First-principles data

Q: What does PBE+D3(BJ) give for BaSr2Sn3O9 (P-3m1) (remark: doubtful: the cell and its end members may not have kept one structure)?
A: The ΔH_mix relative to BaSnO3 (Pm-3m) and SrSnO3 (Pm-3m) is 1.070 meV atom⁻¹.

Q: What does PBE give for Ba2SrSn3O9 (P-3m1)?
A: The ΔH_mix relative to BaSnO3 (Pm-3m) and SrSnO3 (Pm-3m) is 1.791 meV atom⁻¹.